Computed values

Formula & Symmetry & Case & experiment & Method & Result \\
\hline
orthorhombic Ba₃C & Cmme & - & - & HSEsol+SOC & DOS near EF (about ±0.2 eV) 1.103 states/eV per atom \\
Fe3Si & Fm-3m & - & ordered moment = 2.15 μB (Cu2MnAl type, for Fe, Fe II site) & r2SCAN meta-GGA & DOS near EF (about ±0.2 eV) 0.656 states/eV per atom; average electron speed at the Fermi level 4.441 10⁵ m/s; spin polarization around the Fermi energy -45.80 %; largest on-site spin moment 2.713 Bohr magnetons \\
ScHf2As & Cmcm & - & - & DFT (PBEsol) & DOS near EF (about ±0.2 eV) 0.892 states/eV per atom; G_VRH 57.11 GPa; E_VRH 146.5 GPa; Poisson's ratio (Hill) 0.283; polycrystalline longitudinal elastic wave velocity vl 4.353 km/s; S-wave velocity of the polycrystalline material 2.395 km/s \\
FeCuGa2 & P4/mmm & +2.4% uniaxial strain along [001] & - & BEEF-vdW & DOS near EF (about ±0.2 eV) 0.628 states/eV per atom; average electron speed at the Fermi level 3.534 10⁵ m/s; spin polarization around the Fermi energy -52.70 %; largest on-site spin moment 1.921 Bohr magnetons; strain energy per atom 1.099 meV atom⁻¹; tension-positive uniaxial stress 0.889 GPa \\
Mo2Al2C & P63/mmc & on the lattice of Mo2Ga2C & - & DFT-LDA & DOS near EF (about ±0.2 eV) 0.421 states/eV per atom \\
KOsOBr4 & C2/m & -1.6% uniaxial strain along [001] & - & r2SCAN+D3(BJ) & DOS near EF (about ±0.2 eV) 0.855 states/eV per atom; strain energy per atom 0.780 meV atom⁻¹; tension-positive uniaxial stress -0.536 GPa \\
tetragonal Cd₂Mg₂Sr & I4/mmm & - & - & HISS & DOS near EF (about ±0.2 eV) 0.510 states/eV per atom; c11 25.20 GPa; c12 39.82 GPa; c13 29.50 GPa; c33 54.72 GPa; c44 23.75 GPa \\
orthorhombic CrLaC₂ & Amm2 & - & - & HSE06 hybrid DFT & DOS near EF (about ±0.2 eV) 0.162 states/eV per atom; spin polarization around the Fermi energy -17.28 %; largest on-site spin moment 2.466 Bohr magnetons \\